Simulation summary

Ti$_{2}$Se$_{3}$ (space group P$\bar{3}$1c, No. 163), neutral $\mathrm{v_{Ti}}$ (site 2 of 3), 40-atom cell, Ti-rich by PET-MAD-S 1.6 (machine-learned potential) → defect formation energy 1.9 eV
HgAg$_{2}$GeSe$_{2}$Te$_{2}$ (space group Fmm2, No. 42) by DFT (PBEsol) → Voigt–Reuss–Hill shear modulus 13.76 GPa, polycrystalline Young's modulus (Hill) 37.84 GPa, ν$_{VRH}$ 0.375, aggregate compressional wave velocity V$_{P}$ 3.235 km s⁻¹, polycrystalline shear wave velocity 1.448 km s⁻¹, Debye temperature derived from elastic moduli 159.1 K
LaBrI$_{2}$ (space group P2$_{1}$/m, No. 11), (010) slab, 11.4 Å film by r2SCAN+D4 (remark: doubtful: it includes the strain energy of another functional's geometry) → γ$_{surf}$ 0.4 J m⁻²
CaF2 (space group Fm-3m), Hf substituting for Ca, 1 in 8 by vdW-DF2 (remark: doubtful: it includes the strain energy of another functional's geometry) → energy of substitution 5.5 eV
Ni$_{2}$YCaAs$_{2}$ (space group P6$_{3}$/mmc, No. 194), $\mathrm{Cu_{Ni}}$, 1 in 12 by r2SCAN meta-GGA → lattice parameter a 4.021 Å, unit-cell edge length c 16.10 Å, average distance from the dopant site to its 3 nearest neighbors 2.353 Å, lattice volume change on a per-atom basis 0.249 %
MoSi2-type AlAu$_{2}$, (101) slab, 6.2 Å film by DFT (PBEsol) → vacuum work function 4.8 eV
SnFe$_{3}$Ge (space group R$\bar{3}$m, No. 166), (10$\bar{1}$1) slab, 8.5 Å film by DFT (PBEsol) → vacuum work function 4.6 eV
CdO (space group P6$_{3}$/m, No. 176), (0001) slab, 5.6 Å film by DFT (PBEsol) → γ$_{surf}$ 0.7 J m⁻²; vs expt.: CdO (Fm-3m): mean surface energy = 0.5 J/m² (rough surface enthalpy from heat of dissolution of powder, heat of solution calorimetry)